Simulation summary

| Formula | Space group | Case | Theory | Remark | Formation energy [eV per atom] |
|---|---|---|---|---|---|
| AlHfNbO6 | P4_2nm | - | MACE-MPA-0 (machine-learned potential) | - | -3.2 |
| TaMo | C2/m | - | HSE06 | doubtful: it includes the strain energy of another functional's geometry | -0.2 |
| SnAsTe3 | R3m | sheet, 1 layer | HSE06 | doubtful: it includes the strain energy of another functional's geometry | -0.1 |
| Ti3Ge | Cmcm | - | MACE-MPA-0 (machine-learned potential) | - | -0.4 |
| HfMoCN | P31m | - | r²SCAN+rVV10 | - | -0.7 |
| ordered Mg1.5Zn0.5Au | P4/mmm | - | r²SCAN+SOC | doubtful: it includes the strain energy of another functional's geometry | -0.4 |
| Au4Ag2CdSn2 | Cm | - | r2SCAN | - | -0.1 |
| monoclinic barium iridate | C2/m | - | r2SCAN | doubtful: it includes the strain energy of another functional's geometry | -1.8 |
| Au3In5Sb | Imm2 | - | WC | doubtful: it includes the strain energy of another functional's geometry | -0.2 |
| Sc2Pt4Zn3 | C2/m | - | PBEsol | - | -0.9 |
| ordered Ge0.8Sn0.2 | C2/m | - | PET-MAD-S 1.6 (machine-learned potential) | - | 0.0 |
| MgHg2S3 | Cmc2_1 | - | HSE06 | - | -0.7 |